* Ca1 Ni5 Sc4 [P4/mmm, #123], (110) surface plane, 9.0 Å thick film: BEEF-vdW average DOS within approximately ±0.2 eV of the Fermi level 0.683 states/eV per atom
* Ti2AlO5 [Cmcm]: DFT (PBEsol) bulk modulus B 190 GPa
* Bi1 Ga1 Sn2 [I-42d, #122]: hybrid DFT (HSE06) mean atomic volume 34 Å^3/atom
* C6 Hf3 Nb2 Ta1 [C2/m, #12], (010) surface plane, 4.8 Å thick film: DFT (r2SCAN) mean nearest-neighbour distance 2.195 Å, separation of the film's two opposite outermost atomic planes 3.167 Å, closest atom–atom distance 2.164 Å
* Cs2SnHgBr6 [Fm-3m], neutral Cs vacancy, 40-atom cell: DFT (r2SCAN) average outward breathing displacement of the defect's nearest neighbours 0.099 Å, largest host-atom relaxation distance 0.127 Å
* Ge1 O4 Zr1 [P4/nbm, #125]: SevenNet-l3i5 (machine-learned potential) θ$_{D}$^el 529.6 K
* C2 Cd1 Ni1 O6 [R-3, #148], neutral Cd vacancy (VCd), 40 atoms per supercell: DFT (LDA) computed largest gap near E$_{F}$ 0.754 eV, computed energy separation between the highest filled and lowest empty states 0.019 eV
* Pd2 Pt9 Ti1 [P4/mmm, #123], Pd-site Ni (NiPd), substituted fraction x = 1/4: DFT (r2SCAN) energy of substitution 0.0 eV
* Se1 Zn1 [Pmmn, #59], (010) surface plane, 12.3 Å thick film: HSE12s computed E$_{g}$^dir 2.833 eV; vs observed: bulk Se1 Zn1 (F-43m): band gap = 2.6 eV (300 K)
* Ni4 Sc3 Y1 [R-3m, #166], (10-10) surface plane, 5.1 Å thick film: DFT (PBEsol) average DOS within approximately ±0.2 eV of the Fermi level 0.817 states/eV per atom
* Cr1 Ni6 Sb1 [P4/mmm, #123], Ni-site Mn (MnNi) (next to 2 Cr, 8 Ni and 2 Sb), substituted fraction x = 1/24: PBEsol+DMFT maximum long-time d-shell magnetic moment in the paramagnetic phase 3.237 μ_B, maximum short-time (τ = 0) d-shell moment 3.461 μ_B
* alpha-cristobalite BeF$_{2}$, (001) surface plane, 6.6 Å thick film: hybrid DFT (HSE06) surface formation energy 0.7 J/m2
* Ti4Au4AlTl3 [P-43m]: HISS direction-averaged hole mass m$_{h}$ (harmonic mean) 0.949 m0, Voigt–Reuss–Hill shear modulus 44.01 GPa, Hill Young's modulus E$_{H}$ 118.3 GPa, maximum zone-centre vibrational frequency of the computational cell 307.9 cm-1, ΔH$_{mix}$ relative to TiAuAl (F-43m) and TiAuTl (F-43m) -6.404 meV per atom, Poisson's ratio (Voigt–Reuss–Hill average) 0.344
* Cd8 S3 Se1 Te4 [Pm, #6]: DFT (LDA) (remark: doubtful: it includes the strain energy of another functional's geometry) formation enthalpy -0.4 eV/atom
* Ni1 Sb1 Sn1 [Pmn2$_{1}$, #31], (010) surface plane, 10.9 Å thick film: DFT (r2SCAN) work function Φ 4.5 eV
* Ba1 K1 Sb1 [P6$_{3}$/mmc, #194]: mTASK computed electronic band gap 1.9 eV
* Hf3 N6 Ti2 Zr1 [P4/mmm, #123]: DFT (LDA) average DOS within approximately ±0.4 eV of the Fermi level 0.392 states/eV per atom
* CoPt2Ni [Cm], Au substituting for Ni (site 3 of 3), 1 in 12: DFT (r2SCAN) energy of substitution 0.7 eV
* In1 Y2 Zn1, thin (110)-oriented layer, approximately 10 Å thick, with Pb on the outermost In sites: hybrid DFT (HSE06) average DOS within approximately ±0.2 eV of the Fermi level 0.380 states/eV per atom
* Ba1 I1 O6 Tl1 [P312, #149], neutral Tl self-interstitial (Tl$_{i}$), 27-site supercell, all Δμ = 0 relative to the elemental phases: r²SCAN+D3(BJ)-ATM formation energy E$_{f}$ 1.3 eV
* Ba2As5P [Cm]: B3PW91 ΔH$_{mix}$ relative to BaP$_{3}$ (C2/m) and BaAs$_{3}$ (C2/m) 6.245 meV per atom
* Gd1 O3 Sc1 [P2$_{1}$/m, #11]: MACE-MPA-0 (machine-learned potential) lowest ω$_{opt}$(Γ) (< 0 if imaginary) 93.04 cm-1
* YAlGe2O7 [C2], neutral Ge vacancy, 33-atom cell: hybrid DFT (HSE06) computed largest gap near E$_{F}$ 2.027 eV, computed energy separation between the highest filled and lowest empty states 1.917 eV, total magnetic moment per cell 4 μ_B, maximum spin magnetic moment on a single atom 1.453 μ_B
* Au1 C2 Nb4 Si1 [P-6m2, #187], (11-20) surface plane, 6.3 Å thick film: DFT (r2SCAN) average DOS within approximately ±0.2 eV of the Fermi level 0.475 states/eV per atom
* SnGeTe2 [Cm], (010) surface, 10.7 Å film: hybrid DFT (HSE06) computed E$_{g}$^dir 0.836 eV
* Au2 Ba4 Cu1 [C2/m, #12]: PET-OMat-S (machine-learned potential) θ$_{D}$^el 113.3 K
* Fe1 Li1 O6 Pb2 [R3, #146], neutral O vacancy (VO) (next to 1 Fe), 40 atoms per supercell: DFT (r2SCAN) largest host-atom relaxation distance 0.550 Å
* Ru2Sn3Pb [Fmm2]: BLYP mean atomic volume 23 Å^3/atom
* In2 Pt9 Zn1 [P4/mmm, #123], Pt-site Co (CoPt) (site 1 of 4), substituted fraction x = 1/18: DFT (PBEsol) length of lattice vector a 3.962 Å, c 11.70 Å, avg. dopant–NN distance (12 neighbors) 2.704 Å, relative change in volume per atom -0.969 %
* B6 Y1 [Pm-3m, #221]: vdW-DF3-opt2 average DOS within approximately ±0.4 eV of the Fermi level 0.123 states/eV per atom
* Hf2 Mg1 Pd9 [P4/mmm, #123], neutral Mg-on-Hf antisite defect (MgHf), 24-site supercell, all Δμ = 0 relative to the elemental phases: DFT (r2SCAN) formation energy E$_{f}$ 1.9 eV
* Al1 As1 Ba2 Sn1 [P2$_{1}$/m, #11]: DFT (r2SCAN) bulk modulus B 30 GPa